Computed values

ordered Ga0.2Al0.8As0.8Sb0.2 in Imm2, orthorhombic, +1.5% biaxial strain in the (001) plane
functional: MACE-MPA-0 (machine-learned potential)
volume: 24.8 Å^3/atom

C4H7BrINS2 in Cc, monoclinic
functional: rVV10
remark: doubtful
average electron effective mass: 6.70 m_e

Ru3CoW in Cm, monoclinic, -0.5% uniaxial strain along [001]
functional: DFT-r2SCAN
volume: 13.4 Å^3/atom

RhPtW6 in P4/mmm, tetragonal, at 4.5 GPa
functional: DFT-PBEsol
DOS near EF (about ±0.2 eV): 0.866 states/eV per atom

FeYO3 in P4mm, tetragonal
functional: DFT-HSE06
remark: not the ground state
maximum site-projected spin moment: 4.179 μ_B

Al4NiRhRu2 in P4mm, tetragonal
functional: DFT-PBEsol
lowest optical-branch frequency at the BZ center (negative for an imaginary mode): 98.38 cm^-1

Bi4Hf5 in I4/m, tetragonal
functional: SCAN
remark: doubtful: it includes the strain energy of another functional's geometry
E_form: -0.22 eV per atom

Nb2Ag in P4/nmm
functional: SevenNet-l3i5 (machine-learned potential)
bulk modulus K: 131 GPa